Computed values

crystal; symmetry; method; remark; result
Ni3Te2; P2_1/m, No. 11; r²SCAN+rVV10; -; "largest atomic moment 0.16 μB; magnetisation 0.04 T; size of the spin polarisation at Fermi level 24 %"
Sr7Pa4WF44; P1; r2SCAN meta-GGA; the magnetic order is undecided; "largest atomic moment 0.57 μB; magnetisation 0.03 T; lead of parallel spins over the best other order 0.0 meV per magnetic atom"
ordered EuCd0.5Zn0.5; P4/mmm, No. 123; r²SCAN+rVV10; -; "largest atomic moment 6.90 μB; magnetisation 0.00 T; size of the spin polarisation at Fermi level 0.00 %; lead of parallel spins over the best other order -63 meV per magnetic atom"
ZrFe4Al8; I4/mmm; r2SCAN meta-GGA; -; "largest atomic moment 1.89 μB; magnetisation 0.40 T; size of the spin polarisation at Fermi level 8 %; lead of parallel spins over the best other order 14 meV per magnetic atom"
In2V2O7; C2/m, No. 12; r²SCANh; -; "largest atomic moment 0.79 μB; magnetisation 0.16 T"
CdFeO3; Pnma, No. 62; r2SCAN meta-GGA; the magnetic order is undecided; "largest atomic moment 3.19 μB; magnetisation 0.00 T; size of the spin polarisation at Fermi level 0.00 %; lead of parallel spins over the best other order -1 meV per magnetic atom"
VP4; C2/c, No. 15; r2SCAN meta-GGA; -; "largest atomic moment 1.64 μB; magnetisation 0.00 T; lead of parallel spins over the best other order -152 meV per magnetic atom"
Gd3Pd2; Pbam, No. 55; r2SCAN meta-GGA; the magnetic order is undecided; "largest atomic moment 7.20 μB; magnetisation 0.00 T; size of the spin polarisation at Fermi level 0.00 %; lead of parallel spins over the best other order -2 meV per magnetic atom"